DFT results

Ge(100)-(2×1):OH,H with one OH and one H per dimer and the OH groups aligned along one side of the row, reaction O-H* + InMe3 → O-InMe2* + CH4 (first ligand exchange), 1.28 nm² surface cell by transition-state theory on ωB97M-V//r2SCAN+rVV10 (remark: r2SCAN+rVV10 missed its lab check on barriers) → decadic logarithm of the rate per available site in 1/s, from the gas phase over the barrier, at 1 Torr and 200 °C 0.7, decadic logarithm of the rate per available site in 1/s, from the gas phase over the barrier, at 1 Torr and 300 °C 0.6, decadic logarithm of the rate per available site in 1/s, from the gas phase over the barrier, at 1 Torr and 400 °C 0.5, log10 of the rate coefficient in s⁻¹ for crossing the barrier out of the adsorbed state at 100 °C 0.6, log10 of the rate coefficient in s⁻¹ for crossing the barrier out of the adsorbed state at 200 °C 3.3, log10 of the rate coefficient in s⁻¹ for crossing the barrier out of the adsorbed state at 300 °C 5.0
α-cristobalite SiO$_2$(101) with a single-silanol density of 4.9 nm⁻², reaction O-InMe2* + H2Se → O-InMe(SeH)* + CH4 (co-reactant's ligand exchange; following O-H* + InMe3 → O-InMe2* + CH4; the grafted In is bonded to one O and one OH of the surface), 1.63 nm² supercell by transition-state theory on HSE06-D3(BJ)//r2SCAN+rVV10 (remark: r2SCAN+rVV10 missed its lab check on barriers) → decadic logarithm of the rate of passage over the barrier (s⁻¹ per empty site) starting from gas at 1 Torr and 100 °C -1.3, decadic logarithm of the rate of passage over the barrier (s⁻¹ per empty site) starting from gas at 1 Torr and 200 °C -0.6, decadic logarithm of the rate of passage over the barrier (s⁻¹ per empty site) starting from gas at 1 Torr and 300 °C -0.2, decadic logarithm of the rate of passage over the barrier (s⁻¹ per empty site) starting from gas at 1 Torr and 400 °C 0.2, common logarithm of the rate coefficient in s⁻¹ for reaction from the adsorbed state at T = 100 °C 2.0, common logarithm of the rate coefficient in s⁻¹ for reaction from the adsorbed state at T = 200 °C 3.9
bare Si(111), with adatoms and rest atoms (2×2), etch step CH2F2(g) → CH2F (on 1 Si) + F (on 1 Si) (CH2F2 breaking its C-F bond), 1.54 nm² cell by transition-state theory on RPBE//r2SCAN+rVV10 (remark: not checked against measurements) → log10 of the rate in s⁻¹ at which a free site reacts over the barrier with the gas at 1 Torr, 25 °C -13.8, log10 of the rate in s⁻¹ at which a free site reacts over the barrier with the gas at 1 Torr, 250 °C -7.1, log10 of the rate in s⁻¹ at which a free site reacts over the barrier with the gas at 1 Torr, 600 °C -3.3